| crystal | symmetry | case | functional | remark | result |
|---|---|---|---|---|---|
| A-La2O3 | - | H(i) | r2SCAN meta-GGA | - | Q_Bader(H), q = +1 0.52 e; Q_Bader(H), q = -1 -0.61 e |
| a free-standing (110) film of 6 cation layers cut from tetragonal (P42/nmc) Hf0.5Zr0.5O2 | - | indexed on a 3.6 × 3.6 × 5.2 Å cell, Hf and Zr in alternate planes, with 1 NH3 taken up on each face per 26 Å² cell | r2SCAN+rVV10 | not checked against measurements; it may have no barrier to the lower form; sensitive to the arrangement of H; only metastable; the k-mesh can miss a band edge | VBM depth below the mean vacuum level of the two faces 6.28 eV; electron affinity averaged over both surfaces 2.14 eV; calculated VBM–CBM gap (counting any surface states) 4.14 eV |
| hydrogen transfer from adsorbed CH3CH2CH2CH2 to the Si-terminated (10-11) surface of hexagonal MoSi2 to form adsorbed CH3CH2CH2CH | - | - | r2SCAN+rVV10//rev-vdW-DF2 | not checked against measurements | reaction energy with each species adsorbed separately -0.12 eV |
| cyclo[C(CH2CH3)CHCH(O)CHCHCH]* + * → cyclo[C(CHCH3)CHCH(O)CHCHCH]* + H* over Mo(111) | - | - | harmonic transition-state theory on rev-vdW-DF2 | this method missed its lab check on barriers | log10 of the rate constant of the forward reaction in s⁻¹ at 200 °C 11.6; log10 of the rate constant of the forward reaction in s⁻¹ at 300 °C 11.8; log10 of the rate constant of the forward reaction in s⁻¹ at 400 °C 12.0; lg(k_rev/s⁻¹) at 300 °C, site-normalised, unit coverages 7.6 |
| Si(100)-(2×1), with one H on each dimer atom | - | reaction Si-H* + B2H6 → Si-B2H5* + H2 (ligand exchange on a hydrogen-ended surface), 1.18 nm² cell | transition-state theory on RPBE//r2SCAN+rVV10 | not checked against measurements; other bonds change too | lg(r/s⁻¹) per free surface site, gas → TS, 1 Torr, 100 °C -20.2; lg(r/s⁻¹) per free surface site, gas → TS, 1 Torr, 200 °C -15.4; lg(r/s⁻¹) per free surface site, gas → TS, 1 Torr, 300 °C -12.2; lg(r/s⁻¹) per free surface site, gas → TS, 1 Torr, 400 °C -9.9 |
| amorphous mixed oxide of indium, gallium and zinc in the atomic proportions 10:1:1 | - | O atom (bonded to 3 In; 3.39 Å from the defect) at an O vacancy (charge +2; the missing O was bonded to 4 In; nearest metals In at 2.1 Å, In at 2.4 Å, In at 2.6 Å, In at 2.6 Å and Zn at 3.4 Å) | LAK on r2SCAN geometries | such values missed their lab check; a learned potential made the glass | ¹⁷O quadrupole coupling C_Q (eQV_zz/h) 4.13 MHz |
| zinc-blende ZnSe | F-43m | interstitial Ru | r2SCAN meta-GGA | the spin is unsure; a lower state may be missing | number of unpaired electrons (q = +2) 0.0; number of unpaired electrons (q = +1) 1; number of unpaired electrons (q = 0) 2; Ru local moment for q = +1 (PAW sphere) 0.87 Bohr magnetons; Ru local moment for q = 0 (PAW sphere) 1.72 Bohr magnetons |
| InGaZnO4 quenched into the amorphous state at 3 K ps⁻¹ | - | Ga atom (neighbours O at 1.81, 1.88 and 1.93 Å; H at 1.53 Å; nearest metal Zn at 2.77 Å; 1.53 Å from the defect) at an O vacancy holding two H (charge 0; as two H on metals; the missing O was bonded to 2 In and 1 Zn; nearest metals In at 2.0 Å, In at 2.1 Å, Zn at 2.2 Å, Ga at 2.9 Å and Zn at 3.3 Å) | LAK on r2SCAN geometries | such values missed their lab check; a learned potential made the glass | ⁷¹Ga QCC (C_Q) -32.5 MHz; asymmetry parameter η of the electric field gradient tensor 0.78 |
| gaseous Hf(OiPr)4 | - | name: tetraisopropoxohafnium | B2GP-PLYP-D3(BJ)//ωB97X-D3(BJ) | not checked against measurements; the ion is at best metastable | electron affinity (adiabatic) -0.73 eV; vertical detachment energy of the anion 1.44 eV |
| gas-phase reaction Sn(CF3)4 → Sn(CF3)3 + CF3 | - | - | a collision-limit estimate on PBE0-D3(BJ) | not checked against measurements | common logarithm of an upper bound on the high-pressure-limit rate constant in s⁻¹ at 200 °C -6.3; common logarithm of an upper bound on the high-pressure-limit rate constant in s⁻¹ at 300 °C -1.7; common logarithm of an upper bound on the high-pressure-limit rate constant in s⁻¹ at 400 °C 1.5 |
| the aqueous cleavage of the Si-F bond of Si(OH)2F-F by water (helped by HF) | - | 3 further explicit waters, etchant at 1 mol/L, associative path | B3LYP-D4/C-PCM | this method missed its lab check | free-energy increase ΔG at 25 °C between the two states identified by ωB97M-V as setting the barrier 50.8 kJ mol⁻¹ |
| (111) surface of cubic bixbyite In2O3, initially clean, following adsorption of 5.1 HCl nm⁻² | - | 1.78 nm^2 surface supercell | r2SCAN+rVV10 | a rebuilt layer, which a real surface needn't reach | initial mean Bader charge of surface O later bonded to 1 added H -1.24 e; mean Bader charge of surface O bonded to 1 added H, after modification -1.27 e; dbb(O–In), mean over intact back bonds, before modification, surface O bonded to 1 added H 2.127 angstrom; mean O–In back-bond length after modification, intact back bonds of surface O bonded to 1 added H 2.246 angstrom |
| TiN(001)/a-Al2O3/TiN(001) (+5.2 O/nm²) | - | N atom (bonded to 6 Ti at 2.10 to 2.15 Å; 3.0 Å from the defect's centre; 2.2 Å into the electrode from the electrode's outer plane) at an N vacancy (4.3 Å into the electrode from the electrode's outer plane) in a stack | PBEsol ΔSCF on r2SCAN geometries | atoms' shifts narrowly missed their lab check; one small model of the interface; the stack has a lower, rebuilt form | N 1s core-level shift (CLS) referenced to the same atom in the defect-free cell 0.09 eV; initial-state part of the defect-induced N 1s BE shift (same atom, with vs. without the defect) 0.07 eV; final-state contribution to the N 1s core-level shift relative to the same atom without the defect 0.02 eV |
| GaAs | F-43m | fully relaxed (001)[110] shear deformation | r2SCAN meta-GGA | - | stiffness of the softest long-wavelength acoustic mode at a shear strain of 24.5% 13.3 GPa |
| zinc-blende GaP | F-43m | O on P's site, charge 0, spin 1/2, about C3v symmetry, nucleus: P with 4 Ga at 2.35 to 2.39 Å, 4.42 Å from the atom with the most spin, mean of 6 alike | DD-PBE0 on HSE06 geometries | the isotropic part lacks core polarization | ³¹P Fermi contact hyperfine constant 4.71 MHz; anisotropic part of the ³¹P hyperfine tensor, (A∥ − a_iso)/2 2.39 MHz |
| quartz (SiO2) | P3_221 | C(O)–N(O) pair, charge 0, spin 1/2, about C1 symmetry, nucleus: Si with 4 O at 1.61 Å, 4.4 Å from the atom with the most spin | r2SCAN on HSE06 geometries | - | net spin within the atom's Voronoi cell 0.002 electrons |